Calculated properties

At the LAK on r2SCAN geometries level, a Ga atom (bonded to 4 O; 3.61 Å from the defect) at an O vacancy (charge +2; the missing O was bonded to 1 In and 3 Zn; nearest metals Zn at 1.8 Å, Zn at 2.7 Å, In at 3.1 Å, Zn at 3.5 Å and Ga at 3.6 Å) in amorphous In-Ga-Zn-O (In:Ga:Zn = 2:1:2) (remark: such values missed their lab check; a learned potential made the glass; includes a lasting rearrangement of the glass) shows a ⁷¹Ga C_Q of -11.5 MHz.
According to r2SCAN+rVV10, the etch step (*O)3Si(CH3) + HF(g) + H2O(g) → (*O)3SiF + CH4(g) + H2O(g) (HF replacing CH3, with H2O as the proton's relay) on amorphous SiO2 surface bearing 4.1 Si-CH3 groups per square nanometer (at the Si that starts bonded to O at 1.61, O at 1.64, O at 1.66 and C at 1.84 Å, whose 1.84 Å bond breaks, 1.45 nm² cell) (remark: one patch of a glass that a learned potential made; one site of one small amorphous model) has a position of the slab's highest filled level prior to reaction, with the vacuum level set to zero of -7.25 eV, an energy of the lowest unoccupied state of the initial slab, referenced to vacuum of -1.11 eV and a μ⊥(TS) − μ⊥(initial surface) per cell, positive toward the vacuum of 0.35 e Å.